Computed values

a 6-atom Zn cluster on bare ZrN(100) (lowest heaped or upright form) was studied in r2SCAN+rVV10 (remark: the program warned about an electronic state), where its shortest Zn-Zn distance in the cluster equals 2.42 Å, its closest contact with a surface N atom equals 2.19 Å, its Bader net charge on the supported cluster (positive = electron-deficient) equals -1.28 e, its sum of the Hirshfeld spin moments of the cluster atoms equals 0.0 μ_B and its E_adh (vs. isolated cluster at its as-adsorbed geometry, positive if bound) equals 5.73 eV. Within r2SCAN+rVV10, Zn 5-atom cluster supported on TiN(111) with a complete NH layer occupying the next layer of N sites (lowest heaped or upright form) (remark: an idealized termination) is found to have a shortest Zn-Zn distance in the cluster of 2.40 Å, a closest contact with a surface N atom of 2.06 Å, a Bader net charge on the supported cluster (positive = electron-deficient) of 0.51 e, a sum of the Hirshfeld spin moments of the cluster atoms of 0.7 μ_B and an E_adh (vs. isolated cluster at its as-adsorbed geometry, positive if bound) of 1.59 eV.